First-principles data

Crystal, Symmetry, Case, Theory, Rh–Rh distance for the most elongated Rh–Rh neighbor pair under 14% shear strain [angstrom], Rh–Rh distance for the most elongated Rh–Rh neighbor pair under 17.5% shear strain [angstrom]
cubic Rh, #225, "under a constant hydrostatic tension of 2 GPa, in shear on (111) along [11-2], other stresses relaxed, stress and strain counted from the hydrostatic state", DFT-r2SCAN, 2.897, 2.959